Computed values

With transition-state theory on RPBE with PBEsol's prefactor, we obtain for a single Cu adatom on Co_1ML/Cu(100) (pseudomorphic) (remark: not checked against measurements; the added element's arrangement is assumed) a rate per path of hopping in the easiest direction (25 °C) of 14000 s⁻¹, a rate per path of hopping in the easiest direction (100 °C) of 680000 s⁻¹, a rate per path of hopping in the easiest direction (250 °C) of 5.7e+07 s⁻¹ and a rate per path of hopping in the easiest direction (400 °C) of 6.6e+08 s⁻¹.